DFT results

| formula | space group | system | method | remark | work function [eV] |
|---|---|---|---|---|---|
| Ni$_{5}$Cu(101) slab | #123 | 9.6 Å thick film | PBEsol | - | 4.72 |
| Ti$_{2}$Te$_{3}$(100) slab | #12 | 12.0 Å thick film | PBEsol | - | 4.47 |
| Sc4Zr5 | I4/mmm | (110) surface, 13.5 Å film | r2SCAN | - | 3.11 |
| Fe8Pt | I4/mmm | (100) surface, 17.1 Å film | HSE06 | - | 3.80 |
| Sc4ZrAg5 | P4/mmm | (110) surface, 4.7 Å film | PBEsol | - | 3.68 |
| SrLa$_{3}$Zn$_{2}$(101) slab | #123 | 14.5 Å thick film | HSEsol | - | 3.03 |
| Y$_{4}$Al$_{2}$O | - | (100) slab, ~11 Å thick, indexed on the ordered crystal's axes, outermost Y replaced by In | HSE12s | doubtful: this k-mesh is coarse for a metal | 3.43 |
| Ti$_{4}$InC$_{2}$P(11$\bar{2}$0) slab | #187 | 6.2 Å thick film | PBEsol | - | 3.74 |
| Ti$_{2}$Nb$_{2}$C$_{3}$N(11$\bar{2}$0) slab | #166 | 7.7 Å thick film | vdW-DF3-opt2 | - | 4.00 |
| Sr2AlO4 | I4/mmm | (001) surface, 18.7 Å film | rev-vdW-DF2 | - | 4.36 |
| Sr$_{2}$MgZn | - | (110) slab, t ≈ 8 Å, outermost Mg atoms replaced with Ga | HSE06 | - | 2.85 |
| FeCoHfSi2 | I-4m2 | (100) surface, 7.5 Å film | PBEsol | - | 4.67 |
| La$_{4}$YAu$_{5}$(110) slab | #123 | 5.2 Å thick film | r2SCAN | - | 2.86 |
| V$_{5}$Pd(010) slab | #12 | 9.1 Å thick film | HSE06 | - | 3.62 |
| dihafnium silicide | - | (100) slab, t ≈ 10 Å, outermost Hf atoms replaced with Zr | vdW-DF3-opt2 | - | 3.19 |
| PtAu$_{4}$(101) slab | #87 | 10.3 Å thick film | AM05 | - | 4.97 |